We ran PBEsol + Kubo-Greenwood on randomly distributed C interstitials in nickel monosilicide in Pnma (defect-to-lattice-site ratio 12.0:100, initialized at the site selected by a machine-learned force field, phonons excluded, orientational average) (remark: not checked against measurements; the interstitials may not be on their most stable site; another site could change it twofold or more; the lattice partly rebuilt itself on relaxing; a cell changed shape, which a film might not allow) and found that its residual resistivity ρ_0 is 199 uOhm cm and its ρ_res/c (c = defect concentration) is 17 μΩ cm per % of sites.
When antisite mixing between the sublattices of AlSc in Pm-3m (direction-averaged, atomic motion neglected, long-range order 0.75, ordered limit 1, random limit 0) is calculated with r2SCAN + Kubo-Greenwood on PBEsol geometries (remark: not checked against measurements; run without spin, though such a defect may be magnetic), the residual resistivity ρ_0 is 151 uOhm cm.
When randomly placed Al vacancies in CuAl2 in I4/mcm (2.9 per 100 lattice sites, or 4% of the Al sites, atoms at rest, averaged over directions) is calculated with PBEsol + Kubo-Greenwood (remark: not checked against measurements), the residual resistivity ρ_0 is 12.8 uOhm cm and the ρ_res/c (c = defect concentration) is 4.5 μΩ cm per % of sites.
We ran LDA + Kubo-Greenwood on PBEsol geometries on antisite mixing between the sublattices of Mo3Al8 in C2/m (direction-averaged, atomic motion neglected, long-range order 0.01, ordered limit 1, random limit 0) (remark: not checked against measurements; a cell changed shape, which a film might not allow) and found that its residual resistivity ρ_0 is 142 uOhm cm.
We ran LDA + Kubo-Greenwood on PBEsol geometries on randomly placed Cl atoms on C sites in TiC in Fm-3m (5.8 per 100 lattice sites, or 12% of the C sites, atoms at rest, averaged over directions) (remark: not checked against measurements) and found that its residual resistivity ρ_0 is 105 uOhm cm and its ρ_res/c (c = defect concentration) is 18 μΩ cm per % of sites.
We ran PBEsol + Kubo-Greenwood on aluminum atoms randomly occupying tungsten lattice sites in ditungsten nitride in I41/amd (c = 3.1/100 per lattice site, or 5% relative to W sites only, static ions, directional average) (remark: not checked against measurements) and found that its residual resistivity ρ_0 is 57.2 uOhm cm and its ρ_res/c (c = defect concentration) is 18 μΩ cm per % of sites.
We ran r2SCAN + Kubo-Greenwood on PBEsol geometries on randomly distributed H interstitials in nickel disilicide in Fm-3m (defect-to-lattice-site ratio 12.1:100, frozen ions, orientationally averaged) (remark: not checked against measurements; many defects may have changed form on relaxing; not fully relaxed) and found that its residual resistivity ρ_0 is 35.0 uOhm cm and its ρ_res/c (c = defect concentration) is 2.9 μΩ cm per % of sites.
We ran PBEsol + Kubo-Greenwood on antisite mixing between the sublattices of scandium trialuminide in Pm-3m (direction-averaged, atomic motion neglected, long-range order 0.49, ordered limit 1, random limit 0) (remark: not checked against measurements) and found that its residual resistivity ρ_0 is 87.5 uOhm cm.